Al4Sb3As (P-43m), interstitial Ta, an ordered alloy by r²SCAN+rVV10 (remark: the spin is unsure; a lower state may be missing) => unpaired electron number in the q = +2 state 3, unpaired electron number in the q = +1 state 2, unpaired electron number in the q = 0 state 1, m_loc(Ta), q = +2, PAW-sphere projection 1.53 μB, m_loc(Ta), q = +1, PAW-sphere projection 1.02 μB, m_loc(Ta), q = 0, PAW-sphere projection 0.57 μB
α-quartz SiO2(10-10) with 7.6 vicinal silanols per nm², etch step (*O)Si(OH)3 + H2O(g) → *OH + Si(OH)4(g) (H2O breaking the last Si-O back bond; once the site has reacted with 2 H2O), 1.31 nm² cell by transition-state theory on HSE06-D3(BJ)//r²SCAN+rVV10 with a CCSD(T) cluster correction (remark: r2SCAN+rVV10 missed its lab check on barriers) => log10 of the reaction rate per free site in s⁻¹ from the gas phase at 1 Torr and 25 °C -12.8, log10 of the reaction rate per free site in s⁻¹ from the gas phase at 1 Torr and 250 °C -6.4, log10 of the reaction rate per free site in s⁻¹ from the gas phase at 1 Torr and 600 °C -2.9, decadic logarithm of the barrier-crossing rate constant in s⁻¹ from the adsorbed state at 25 °C -12.7, decadic logarithm of the barrier-crossing rate constant in s⁻¹ from the adsorbed state at 250 °C -1.5, decadic logarithm of the barrier-crossing rate constant in s⁻¹ from the adsorbed state at 600 °C 4.5
monoclinic InGaZnO4 (P2/m), pair made of a Mg dopant on a Zn site and a N dopant on an O site, with an ordered cation distribution, O site with local environment 2 Ga + 2 Zn, mean neighbour distance 2.03 Å, net spin moment 1 μB when the charge is +2 and 0 μB when it is +1, in a metastable geometry when it is +2 by DD-r²SCAN (remark: one charge is never the lowest (negative U); the pair isn't bound at some charges) => transition level ε(2+/+) measured from the VBM 1.65 eV, transition level ε(2+/+) measured down from the CBM 2.44 eV
a-GaZnO (Ga:Zn = 5:1), O atom (bonded to 3 Ga and 1 Zn; 2.72 Å from the defect) at an O vacancy holding one H (charge -1; as H on metal; the missing O was bonded to 3 Ga; nearest metals Ga at 1.6 Å, Ga at 1.7 Å, Ga at 2.2 Å, Ga at 3.2 Å and Ga at 3.3 Å) by DFT-r2SCAN (remark: not checked against measurements; a learned potential made the glass; metals trap two of the electrons; without the cell's charged background, about 0.2 eV higher per unit of positive charge; with the core hole its sign may differ) => O 1s BE shift (initial state only) vs. mean O BE of the defect-free film -0.01 eV, O 1s BE shift (initial state only, same atom, defective minus pristine) -0.09 eV
amorphous In-Ga-Zn-O (In:Ga:Zn = 1:2:1), hydroxyl's O at interstitial H (charge -1; with two electrons trapped on metals) by HSE06 on r²SCAN geometries (remark: such values missed their lab check; a learned potential made the glass; some sites may ionize in a larger cell; most sites include a lasting rearrangement of the glass; most sites are probably less stable than at charge +1) => unsigned ¹⁷O QCC (C_Q), avg. of the 5 O(2 In, 1 Ga) sites 5.33 MHz
SiH2C(CH3)(NCH3)2(ads) on the mixed Ni–Si termination of NiSi(010) (unit cell edges b < a < c) by RPBE//rev-vdW-DF2 (remark: the same calculation in rev-vdW-DF2 missed its lab check) => reaction energy of formation from gaseous CH4, NH3, SiH4 and H2 4.76 eV
a-InGaO (In:Ga = 1:2), O atom (bonded to 1 In and 2 Ga at 1.80 to 2.05 Å), non-defective cell, melt-quench realization 8 by HSE06 on r²SCAN geometries (remark: such values missed their lab check; a learned potential made the glass) => ¹⁷O quadrupolar coupling constant C_Q 5.67 MHz
zinc-blende GaAs (F-43m), O on As's site, net spin 1 μB at charge 0 and 0 μB at charge -1 by DFT-r2SCAN (remark: one charge is never the lowest (negative U); such values missed their lab check) => structural relaxation energy of the q = -1 state from the atomic positions of the q = 0 state 0.45 eV
slab model of the orthorhombic Pbcn HfO2 (011) surface (free-standing, 8 cation layers), indexed with a = 4.9 Å, b = 5.7 Å, c = 5.2 Å, coverage of 3 H2O per 38 Å² on each surface by r²SCAN+rVV10 (remark: not checked against measurements) => ECoN in cation layer 1 from the surface (mean of both sides) 5.7, ECoN in cation layer 2 from the surface (mean of both sides) 5.8, ECoN in cation layer 3 from the surface (mean of both sides) 5.8, ECoN in cation layer 4 from the surface (mean of both sides) 5.9
aqueous etch step in which H3PO4 breaks the Si-O bond of the Zr-silicate cluster SiF3-OZr(OH)3, extra explicit waters: 3, etchant: 1 M, mechanism: associative by PBE0-D3(BJ)/SMD//B3LYP-D4 (remark: this method missed its lab check; no saddle was found, so a constrained structure stands in for it; includes the metal's uptake of water; the metal may hold too few waters; forms with a further bridge, which can be much lower, were left out) => G(TS3, Si-O breaking) − ΣG(isolated reactants) at 25 °C 14.4 kJ mol⁻¹
Si vacancy with added 2 H near the interface of pseudomorphic Si0.75Ge0.25 on Si(001), 3.4 Å from interface 1 on the Si side by HISS (remark: one site in one model; the same calculation in HSE06 missed its lab check) => (+1/0) charge transition level above the VBM of Si0.75Ge0.25 0.00 eV, (0/-1) charge transition level above the VBM of Si0.75Ge0.25 0.78 eV
free-standing (001) slab of tetragonal (P42/nmc) ZrO2 with 6 cation layers, reference cell for hkl: 3.6 × 3.6 × 5.2 Å, O → NH substitutions per face: 2 per 26 Å² by r²SCAN+rVV10 (remark: not checked against measurements; the bare film is only metastable; sensitive to the arrangement of H) => ionisation potential shift relative to the clean slab (measured from the bulk valence band maximum, averaged over the two faces) -1.96 eV
reactant complex of the gas-phase oxidative addition Ru(Me-amd)2(CO) + CH4 → RuH(Me-amd)2(CH3)(CO), singlet; Me-amd: N,N'-dimethylacetamidinate by r²SCAN-D4//ωB97X-D3(BJ) (remark: not checked against measurements) => H − H(separated reactants) at 298 K -21.2 kJ mol⁻¹
cubic Mo (Im-3m), interstitial hydrogen atom paired with a substitutional phosphorus atom on the molybdenum site, 108-site supercell, pair separation 3.63 Å, 1 common host neighbor, H coordinated by 4 Mo by DFT-r2SCAN => distance of the phosphorus atom from its nominal lattice position 0.03 Å
H3PO4-mediated In–O bond scission in the In2O3 model cluster InCl2(H2O)-OIn(OH)2(H2O) in water, explicit solvation by 3 further H2O, 1 mol dm⁻³ etchant, mechanism in which the metal first coordinates the new ligand by r²SCAN-D4/SMD//B3LYP-D4 (remark: this method missed its lab check; in ωB97M-V/SMD it lies below a neighboring minimum, so is no barrier from that side; includes the metal's uptake of water; the metal may hold too few waters; forms with a further bridge, which can be much lower, were left out) => relative Gibbs energy of TS1 (In-O bond forming and H transfer, 25 °C, separated reactants taken as zero) -85.5 kJ mol⁻¹
wurtzite AlN (P63mc), Li on Al's site, net spin 1 μB at charge -1 and 0 μB at charge -2 by HSE06 + one-dimensional multiphonon theory (remark: from an extrapolated curve; other routes probably dominate; such values missed their lab check badly, and real capture can be far faster) => σp(T = 300 K) for direct multiphonon capture of a hole at a defect of charge -2 1.5e-15 cm², σp(T = 150 K) for direct multiphonon capture of a hole at a defect of charge -2 2.3e-15 cm², σp(T = 450 K) for direct multiphonon capture of a hole at a defect of charge -2 1.8e-15 cm², hole capture coefficient Cp at 300 K by direct multiphonon capture, initial charge state -2 1.4e-08 cm³/s, thermal activation energy of σp near 300 K, hole capture by the defect in charge state -2 0.00 eV
amorphous In-Ga-Zn-O (In:Ga:Zn = 3:1:1), In atom (neighbours O at 2.02, 2.05, 2.07 and 2.16 Å; nearest metal Zn at 2.84 Å; 2.59 Å from the defect) at an O vacancy (charge +2; the missing O was bonded to 3 In and 1 Zn; nearest metals In at 2.5 Å, In at 2.6 Å, Zn at 2.7 Å, In at 2.9 Å and In at 3.4 Å) by HSE06 ΔSCF on r²SCAN geometries (remark: not checked against measurements; a learned potential made the glass; without the cell's charged background, about 0.2 eV higher per unit of positive charge) => ΔEB(In 3d) with respect to the pristine-film In average 0.57 eV
5-layer WS2 in AbA CaC BcB CbC BaB stacking, sites labeled bottom to top, uppercase for anions and lowercase for cations by optB86b-vdW (remark: not checked against measurements; this method probably binds layers somewhat too strongly) => interlayer binding energy per unit area per interface 25.17 meV Å⁻²
orthorhombic PbZrO3 (Pbam), Mn dopant on a Zr site, at the chemical-potential limit giving the lowest formation energy, Δμ(Mn) = -4.33 eV, Δμ(Zr) = -9.04 eV (elemental references) by r²SCAN with HSE06 band edges (remark: not converged with the cell's size; not checked against measurements) => E_form at the VBM (q = +3) -0.32 eV
near-interfacial C_i defect in a SiO2/Si3N4 stack, 1.3 Å into the amorphous SiO2 from interface 2, bonded to 1 N + 1 O + 1 Si at charge +2, bonded to 1 O + 2 Si at charge -2 by DFT-HSE06 (remark: one site in one model; this method missed its lab check) => Fermi contact term of the C-13 hyperfine interaction on the highest-spin-density atom, charge state -1 63.2 MHz
a-GaZnO (Ga:Zn = 1:2), O atom (bonded to 4 Zn; 2.95 Å from the defect) at interstitial H (charge -1; as H on metal; nearest metals Zn at 1.7 Å, Zn at 1.8 Å, Zn at 1.9 Å, Zn at 2.6 Å and Zn at 3.3 Å) by LAK on r²SCAN geometries (remark: such values missed their lab check; a learned potential made the glass; usually not the lowest form at this charge) => ¹⁷O quadrupolar coupling constant C_Q 1.95 MHz
cubic Y2O3 (Ia-3), pair made of an Al dopant on an Y site and the O self-interstitial, charge +1, spin 1/2, on the Y site with 6 O at a mean 2.28 Å, about C1 symmetry, nucleus: O with 1 O at 1.44 Å, 1 Al at 1.92 Å and 2 Y at 2.51 to 2.67 Å, part of the defect, 2.52 Å from the atom with the most spin by DFT-HSE06 (remark: this charge is never the stable one) => smallest-magnitude principal value of the ¹⁷O hyperfine tensor -1.46 MHz, oxygen-17 hyperfine interaction tensor eigenvalue with the middle absolute value -2.18 MHz, largest-magnitude principal value of the ¹⁷O hyperfine tensor -67.8 MHz, core-polarisation term of the isotropic ¹⁷O HFCC 18.9 MHz
dissociation of adsorbed Co(CH2CHCH2)(CO)3 into adsorbed Co(CH2CHCH2)(CO)2 and CO on the Co/Si-terminated CoSi(100) surface bearing 5.1 I atoms per nm², lateral cell area: 1.56 nm² by rev-vdW-DF2 (remark: this method missed its lab check on clean surfaces' barriers; it binds differently on the clean surface; the clean surface's value is doubtful) => coverage-induced shift of the transition-state energy from its clean-surface value, both relative to the gas phase 2.98 eV
gaseous ReF5, name: rhenium pentafluoride by binary-encounter-Bethe (BEB) theory on G0W0 levels//ωB97X-D3(BJ) (remark: not checked against measurements) => maximum total electron-impact ionization cross section 10.3 Å², electron impact energy at maximum σ_ion 114 eV
corundum (Al2O3), vanadium dopant on an Al site, minimum-energy configuration at every charge state by DFT-HSE06 (remark: the supercell may bias an open shell's anisotropy; not checked against measurements) => lowest diagonal component of the elastic dipole tensor in its principal axes, for charge state +1 and a Fermi level at the valence band edge (positive if it swells the crystal) 0.5 eV, second-largest principal value of the elastic dipole tensor Pij at q = +1 with the Fermi level at the valence band edge (positive sign for expansion) 3.3 eV, P_max(q = +1, EF = E_VBM), largest eigenvalue of the elastic dipole tensor (positive = expansion) 10.3 eV
GeO2 (amorphous), reaction Ge-O + HBr → Ge-Br + H-O of one molecule with one Ge-O bond, for one 1.75 Å Ge–O bond chosen for its low-energy transition state, attacked Ge coordinated by 4 O, leaving O by 2 Ge, Ge–O–Ge angle 127° by r²SCAN on r²SCAN+rVV10 geometries (remark: not checked against measurements; a learned potential made the glass) => insertion energy of the intact molecule from the gas phase to a site beside the bond in the empty glass -0.25 eV
clean (10-10) surface of GaN, Cl atom (in Cl4Si2; bonded to Si, and to Ga of the surface; one of 2 alike) of reacted Si2Cl6 (split into Cl4Si2 (on Ga and N) and 2 × Cl (on Ga)), areal coverage of 1.01 per square nanometer by PBEsol ΔSCF on r²SCAN+rVV10 geometries (remark: its lab check passed, but had no case like this; other products may be lower) => Cl 2p3/2 binding energy (referenced to the vacuum level of the adsorbate-free surface, calibrated to one measured line) 205.26 eV
the product complex of the gas-phase silylation ZrF4 + SiHCl3 → Zr(SiCl3)F3 + HF, singlet by ωB97M-V//ωB97X-D3(BJ) (remark: not checked against measurements) => H − H(separated reactants) at 298 K 155.9 kJ mol⁻¹
a single Ta adatom at a B step (with a triangular microfacet) of Ir(111) by transition-state theory on PBEsol with r²SCAN+rVV10's prefactor (remark: the same calculation in r2SCAN+rVV10 missed its lab check on barriers; the prefactor is assumed, and may be tenfold off) => Γex per path for step descent at 25 °C 20000 s⁻¹, Γex per path for step descent at 100 °C 840000 s⁻¹, Γex per path for step descent at 250 °C 6e+07 s⁻¹, Γex per path for step descent at 400 °C 6.5e+08 s⁻¹
a-Ga2O3, O atom (bonded to 3 Ga; 2.39 Å from the defect) at an O vacancy (charge 0; the missing O was bonded to 4 Ga; nearest metals Ga at 1.2 Å, Ga at 1.7 Å, Ga at 2.2 Å, Ga at 2.5 Å and Ga at 3.5 Å) by DFT-r2SCAN (remark: such values missed their lab check; a learned potential made the glass) => ¹⁷O quadrupolar coupling constant C_Q 4.14 MHz, asymmetry parameter η of the electric field gradient tensor 0.30
reaction cyclo[CH(Si)CHCHCHCH]* → (Cp)* + Si* on Co/Si-terminated CoSi2(110) by r²SCAN+rVV10//rev-vdW-DF2 (remark: the same calculation in rev-vdW-DF2 missed its lab check) => ETS − EIS, with the adsorbed reactant as initial state 0.84 eV
orthorhombic TiSi2 (Cmcm), vacancy-mediated migration of Bi, Si-site substitution plus Si vacancy, a < c < b cell convention by DFT-r2SCAN => bismuth Bader net charge in the minimum-energy state -0.73 e, magnetic moment of Bi in the lowest-energy state 0 μB, defect relaxation volume in the ground state 10.2 Å³, shortest Bi-Si distance in the lowest-energy state 2.63 Å, shortest Bi-Ti distance in the lowest-energy state 2.65 Å